Computed values

We ran DFT-HSE06 on interstitial H (charge 0; as H on metal; nearest metals Zn at 1.7 Å, Zn at 1.8 Å, Zn at 2.1 Å, Ga at 3.3 Å and Ga at 3.5 Å) in a-Ga-Zn-O (cation ratio Ga:Zn = 2:1) (remark: not checked against measurements; a learned potential made the glass) and found that its negative-U indicator E(q) − [E(q+1) + E(q−1)]/2, positive if this form is never stable, counting only the hydride at -1 is 2.45 eV.